Computed values

When MgN6Y2Zr3 in #12 is calculated with r2SCAN, the colour CIELAB (L*) is 33, the colour CIELAB (a*) is 32, the colour CIELAB (b*) is -26 and the colour CIELAB (C*) is 41.

When Ba2S3Y in #12 is calculated with r2SCAN+rVV10, the colour CIELAB (L*) is 29, the colour CIELAB (a*) is -6, the colour CIELAB (b*) is -19 and the colour CIELAB (C*) is 20.

When Ag2HgS2SnTe2 in #42 is calculated with r2SCAN+rVV10, the colour CIELAB (L*) is 61, the colour CIELAB (a*) is 1, the colour CIELAB (b*) is 3 and the colour CIELAB (C*) is 3.

When OsPaSn in #189 is calculated with r2SCAN, the colour CIELAB (L*) is 78, the colour CIELAB (a*) is -1, the colour CIELAB (b*) is -1 and the colour CIELAB (C*) is 2.

We ran r2SCAN on Mg5Ag2In in I4/mcm and found that its colour CIELAB (L*) is 94, its colour CIELAB (a*) is 0.00, its colour CIELAB (b*) is 0.00 and its colour CIELAB (C*) is 0.00.

We ran r2SCAN on SrMgRuGa2 in P4/mmm and found that its colour CIELAB (L*) is 69, its colour CIELAB (a*) is 2, its colour CIELAB (b*) is -3 and its colour CIELAB (C*) is 4.

When Nb2Ni9Zn in P4/mmm is calculated with r2SCAN, the colour CIELAB (L*) is 84, the colour CIELAB (a*) is 0.00, the colour CIELAB (b*) is 0.00 and the colour CIELAB (C*) is 0.00.

We ran r2SCAN on Sr2Pd3Ga4Ge in P-4m2 and found that its colour CIELAB (L*) is 86, its colour CIELAB (a*) is -4, its colour CIELAB (b*) is 11 and its colour CIELAB (C*) is 12.

We ran r2SCAN on In4IrLa in #63 and found that its colour CIELAB (L*) is 79, its colour CIELAB (a*) is 1, its colour CIELAB (b*) is 2 and its colour CIELAB (C*) is 2.

We ran r2SCAN on A15 trichromium silicide and found that its colour CIELAB (L*) is 83, its colour CIELAB (a*) is 0.00, its colour CIELAB (b*) is 0.00 and its colour CIELAB (C*) is 0.00.

When Ca3P4Pd7 in #12 is calculated with r2SCAN, the colour CIELAB (L*) is 72, the colour CIELAB (a*) is 0.00, the colour CIELAB (b*) is 3 and the colour CIELAB (C*) is 3.

When Ag2AuMg in #123 is calculated with r2SCAN, the colour CIELAB (L*) is 95, the colour CIELAB (a*) is -2, the colour CIELAB (b*) is 3 and the colour CIELAB (C*) is 3.

When LaY3Co in Pm-3m is calculated with r2SCAN, the colour CIELAB (L*) is 78, the colour CIELAB (a*) is 2, the colour CIELAB (b*) is -2 and the colour CIELAB (C*) is 2.

When Al3CNb3 in #227 is calculated with r2SCAN, the colour CIELAB (L*) is 77, the colour CIELAB (a*) is -1, the colour CIELAB (b*) is 4 and the colour CIELAB (C*) is 4.

We ran r2SCAN on CuMgP4Sn2 in #82 and found that its colour CIELAB (L*) is 64, its colour CIELAB (a*) is -4, its colour CIELAB (b*) is 0.00 and its colour CIELAB (C*) is 4.

When Fe4PdTi in #216 is calculated with r2SCAN, the colour CIELAB (L*) is 82, the colour CIELAB (a*) is -1, the colour CIELAB (b*) is 7 and the colour CIELAB (C*) is 7.

When SY2 in #164 is calculated with r2SCAN+rVV10, the colour CIELAB (L*) is 75, the colour CIELAB (a*) is 3, the colour CIELAB (b*) is 7 and the colour CIELAB (C*) is 8.

When Th3P4-type Nd3Te4 is calculated with r2SCAN+rVV10, the colour CIELAB (L*) is 67, the colour CIELAB (a*) is -6, the colour CIELAB (b*) is -4 and the colour CIELAB (C*) is 7.

We ran r2SCAN on Ag6AlMg in #187 and found that its colour CIELAB (L*) is 93, its colour CIELAB (a*) is -1, its colour CIELAB (b*) is 9 and its colour CIELAB (C*) is 9.

When AuIrMg5 in #123 is calculated with r2SCAN, the colour CIELAB (L*) is 83, the colour CIELAB (a*) is 3, the colour CIELAB (b*) is 5 and the colour CIELAB (C*) is 6.

We ran r2SCAN on MgTiPt in P-3m1 and found that its colour CIELAB (L*) is 80, its colour CIELAB (a*) is -4, its colour CIELAB (b*) is 9 and its colour CIELAB (C*) is 10.

We ran r2SCAN on B4HfMn in #191 and found that its colour CIELAB (L*) is 77, its colour CIELAB (a*) is -3, its colour CIELAB (b*) is 5 and its colour CIELAB (C*) is 6.

We ran r2SCAN on Cu4Si4Y2Zr in #71 and found that its colour CIELAB (L*) is 76, its colour CIELAB (a*) is -2, its colour CIELAB (b*) is -1 and its colour CIELAB (C*) is 2.

We ran r2SCAN on Al3Sb3Ti10 in #189 and found that its colour CIELAB (L*) is 78, its colour CIELAB (a*) is 1, its colour CIELAB (b*) is 11 and its colour CIELAB (C*) is 11.